First-principles data

Task: estimate the PBEsol result for Ca₅N₂SeS (space group Cm).
Answer: enthalpy of mixing ΔH_mix from the C2/m end members Ca₅N₂Se₂ and Ca₅N₂S₂ 2.400 meV atom⁻¹